## Al8SbAs7 [F-43m, #216], H interstitial (H_i), ordered alloy, chemical potentials referenced to the elemental phases
HSE06 hybrid DFT results
remark: a lower state may be missing; not checked against measurements
ΔHf (EF = E_VBM + Eg/2): 1.05 eV
ground-state defect charge for EF − EV = Eg/2: -1 e
defect formation energy at the valence band maximum (q = +1): 0.54 eV
defect formation energy at the valence band maximum (q = -1): 1.88 eV

## reaction Cu(hfac)(cod)* + O* → Cu(cod)* + CF3C(O)2CHC(CF3)O* on Cu(111), cod: 1,5-cyclooctadiene, hfac: hexafluoroacetylacetonate
harmonic transition-state theory on optB88-vdW//rev-vdW-DF2 results
remark: the same calculation in rev-vdW-DF2 missed its lab check on barriers; the saddle is only one stage's, and another may be higher; a lower minimum lies just before the saddle; DFT didn't follow the whole path
log10 of the forward rate constant in site⁻¹ s⁻¹ at 200 °C and unit coverages: 13.0
log10 of the forward rate constant in site⁻¹ s⁻¹ at 300 °C and unit coverages: 13.0
log10 of the forward rate constant in site⁻¹ s⁻¹ at 400 °C and unit coverages: 13.0

## the aqueous cleavage of the Si-O bond of Si-OH at a bridgehead of the cage Si(OSiH2O)3SiH (a cluster model of SiO2) by water, 3 further explicit waters, in pure water, associative path
B3LYP-D4/C-PCM results
remark: this method missed its lab check
Gibbs free energy increase at 25 °C between the two points that define the ωB97M-V barrier: 89.7 kJ mol⁻¹

## AlSb [F-43m], in shear on (111) along [-1-12], other stresses relaxed
HSE06 on r2SCAN geometries results
remark: the same calculation in r2SCAN missed its lab check
theoretical shear strength estimated at the r2SCAN peak-stress strain: 8.06 GPa

## missing O atom with 2 H atoms added, near the boundary of amorphous ZrO2 on amorphous Al2O3, z = 0.1 Å into amorphous Al2O3, with z = 0 at interface 1
HISS results
remark: one site in one model; shallow levels aren't counted; the passivant doesn't stay bonded at the defect; includes a wider rearrangement of the stack
stable charge state at the a-ZrO2 VBM: 4 e
thermodynamically stable charge state for EF at the a-ZrO2 CBM: -1 e

## GaAl3P4 [P-43m, #215], As incorporated on the Ga sublattice (AsGa), chemically ordered alloy
r2SCAN with HSE06 band edges results
0–0 transition energy for hole capture starting from charge state 0: 1.30 eV
Franck–Condon relaxation energy on hole trapping by the 0 charge state: 0.18 eV
mean phonon energy Eph for capture of a hole by the 0 charge state: 41 meV
lower limit on the Huang–Rhys factor for hole capture by a center of charge 0: 4.3
classical barrier for nonradiative hole capture in charge state 0: 1.79 eV
PL band width W(300 K) for hole capture by the 0 state: 0.25 eV

## gaseous OsBr, name: osmium monobromide
G0W0@ωB97X-D3(BJ)//ωB97X-D3(BJ) results
remark: not checked against measurements
binding energy of occupied level 7 counted down from the HOMO, degenerate levels counted once: 10.9 eV
binding energy of occupied level 8 counted down from the HOMO, degenerate levels counted once: 12.0 eV
binding energy of occupied level 9 counted down from the HOMO, degenerate levels counted once: 12.5 eV
binding energy of occupied level 10 counted down from the HOMO, degenerate levels counted once: 13.0 eV
binding energy of occupied level 11 counted down from the HOMO, degenerate levels counted once: 23.9 eV

## N2H4 adsorbed on the (10-15) surface of ruthenium precovered with 1.2 dmpd per nm², 1.69 nm² cell, dmpd: 2,4-dimethylpentadienyl
RPBE//rev-vdW-DF2 results
remark: the same calculation in rev-vdW-DF2 missed its lab check on clean surfaces; the clean surface's cell may differ in width
ΔE_ads relative to the clean surface (positive = weaker adsorption): 0.37 eV

## alpha-quartz SiO2, B incorporated on the Si sublattice complexed with the Na interstitial (B_Si–Na_i), charge -1, spin 1/2, about C1 symmetry, nucleus: O with 2 Si at 1.62 to 1.63 Å, 3.26 Å from the atom with the most spin
r2SCAN on HSE06 geometries results
remark: this charge is never the stable one
¹⁷O quadrupole coupling constant: -5.35 MHz
site spin magnetisation (Voronoi-cell integration): 0.036 electrons

## amorphous InGaZnO4 with a low mass density of 4.75 g cm⁻³, O atom (neighbours Zn at 1.98 Å (which has 4 O), Zn at 2.06 Å (5 O), In at 2.10 Å (5 O), In at 2.16 Å (5 O)), pristine structure from quench run 6, 1 eV line broadening, absolute energy scale set by the measured peak of ZnO
r2SCAN with half a core hole results
remark: such values missed their lab check; a learned potential made the glass
O K-edge absorption onset at a cross section of 0.25 Mb: 531.49 eV
O K-edge XAS intensity-weighted average energy (IWAE, 528–548 eV): 539.03 eV
energy of the 1st of 3 peaks in the oxygen K-edge X-ray absorption spectrum: 533.6 eV
absorption peak position E_peak at the O K edge (peak 2 of 3): 537.0 eV
O K-edge XANES peak position (peak 3 of 3): 542.3 eV

## non-crystalline Si2N2O, reaction Si-N + H2S → Si-SH + H-N of one molecule with one Si-N bond, single representative site, d(Si–N) = 1.73 Å, attacked Si coordination: 1 O + 3 N, leaving N coordination: 3 Si, ∠Si–N–Si = 108° and 111° to the breaking bond
PBE0-D3(BJ) on r2SCAN+rVV10 geometries results
remark: a learned potential made the glass; the attacked bond doesn't fully break
calculated band gap Eg at Γ for the transition structure: 4.88 eV
calculated Γ-point electronic gap of the cell in the reaction's final state: 4.84 eV

## gas-phase dissociative electron attachment e⁻ + WCl5(OSiMe3) → WCl4(OSiMe3)⁻ + Cl
B2GP-PLYP-D3(BJ)//ωB97X-D3(BJ) results
remark: not checked against measurements
thermochemical onset at 0 K: -0.18 eV

## first intermediate in the aqueous oxidation of the Ge-Si bond of Ge(OH)F2-SiH3 (a cluster model of SiGe) by peracetic acid, 3 further explicit waters, etchant at 1 mol/L, multistep oxidation; at this point: with the bond broken and nothing in its place
B3LYP-D4/C-PCM results
Ge(central)–Si(leaving) bond length: 3.947 Å

## reaction MoOCl4* + Si* → MoOCl3* + SiCl* on Si-terminated tetragonal MoSi2(112) precovered with 16.9 Si per nm², supercell area of 1.24 nm²
r2SCAN+rVV10//rev-vdW-DF2 results
remark: the same calculation in rev-vdW-DF2 missed its lab check on clean surfaces' barriers; the surface itself rearranges; the layer rearranges into a lower form than its reference; the layer has a lower arrangement that the search missed; the barrier may be too high, as the path starts above the reactants' lowest state; the barrier may be too low, as DFT didn't follow the whole path; DFT didn't follow the whole path
activation energy Ea (reference: reactants adsorbed separately): 1.53 eV

## Ti2CN [I4_1/amd, #141], vacancy-mediated migration of Zr, atomically ordered alloy, impurity substituting for titanium and paired with a vacant titanium site
r2SCAN meta-GGA results
remark: not checked against measurements; activation energies built on it missed their lab check
diffusion barrier along [100]: 4.67 eV
upper limit on the migration energy for diffusion in all three dimensions: 5.02 eV
energy of the highest solute–vacancy exchange transition state above the lowest-energy solute–vacancy pair: 4.25 eV

## Cl_1 on clean NiAl(110)
transition-state theory on rev-vdW-DF2 with r2SCAN+rVV10's prefactor results
remark: the same calculation in r2SCAN+rVV10 missed its lab check on barriers
site-to-site jump frequency per path along the second-easiest direction at 25 °C: 4.1e+10 s⁻¹
site-to-site jump frequency per path along the second-easiest direction at 100 °C: 1e+11 s⁻¹